{"formula": "Ge-I", "case": "substitutional nitrogen dopant complexed with a substitutional silicon dopant, at the measured lattice, charge 0, spin 1/2, about Cs symmetry, nucleus: Ge with 4 Ge at 2.45 Å, 4.0 Å from the atom with the most spin", "xc": "HSE06", "remark": "the isotropic part lacks core polarization", "⁷³Ge A-tensor principal component with the smallest absolute value [MHz]": -13.6, "⁷³Ge hyperfine principal value A2 (ordered by magnitude) [MHz]": -14.1, "⁷³Ge A-tensor eigenvalue of largest magnitude [MHz]": -20.0}